{"formula": "an extra Rb atom in organosilicate glass (SiCOH) with CH2 as a quarter of its bridges", "case": "charge +1, Fermi level at mid-gap, mean over cells' lowest sites", "xc": "DD-PBE0 on r²SCAN geometries", "remark": "not checked against measurements; the glass is a bond-switching model", "insertion energy relative to an isolated Rb atom [eV]": -2.65}